Calculated properties

We ran PBE+D3(BJ) on SnGeSe<sub>3</sub>S in Pm and found that its E<sub>mix</sub> (ref. SnGeSe<sub>4</sub> and SnGeS<sub>4</sub>, both P2/m) is 10.89 meV atom⁻¹.